First-principles data

ZrTiCu (#107) by r2SCAN-L (remark: doubtful: it includes the strain energy of another functional's geometry) → energy of formation -0.10 eV/atom
In5GaAs2Sb4 (#8) by N12 → energy of formation -0.08 eV/atom
Ba4AsP (#123) by HSE06 hybrid DFT (remark: doubtful: it includes the strain energy of another functional's geometry) → energy of formation -0.98 eV/atom
Sc2Sb (#129) by DFT (PBEsol) → energy of formation -0.84 eV/atom
Sr2SeBr2 (#166) by r2SCAN+D3(BJ) → energy of formation -2.51 eV/atom
Rb2KCu3AsP (#160) by WC (remark: doubtful: it includes the strain energy of another functional's geometry) → energy of formation -0.25 eV/atom
V4Mo2MnFe (#25) by vdW-DF (remark: doubtful: it includes the strain energy of another functional's geometry) → energy of formation -0.11 eV/atom
CdZn2STeSe (#24) by r2SCAN+SOC (remark: doubtful: it includes the strain energy of another functional's geometry) → energy of formation -0.56 eV/atom
HfTi2GeO8 (#71) by BEEF-vdW (remark: doubtful: it includes the strain energy of another functional's geometry) → energy of formation -2.78 eV/atom
Y5AuTe4 (#87) by r2SCAN+SOC (remark: doubtful: it includes the strain energy of another functional's geometry) → energy of formation -1.48 eV/atom
InGaAl10Sb2As10 (#42) by DFT (PBEsol) → energy of formation -0.34 eV/atom
Pt4S5Te3 (#6), two-dimensional crystal, 1 layer thick by r2SCAN+D3(BJ) → energy of formation -0.38 eV/atom